## intermetallic CrCo4 (0 0 1) (I4/m, #87), 3.4 Å film
HSE06 hybrid DFT results
remark: doubtful: the cells may be in different spin or electronic states, so their differences needn't come from the stated change
workfunction: 4.3 eV

## intermetallic RhPd8 (1 0 0) (I4/mmm, #139), 8.2 Å film
r2SCAN meta-GGA results
near-Fermi-level density of states (DOS, window half-width ≈ 0.2 eV): 2.249 states/eV per atom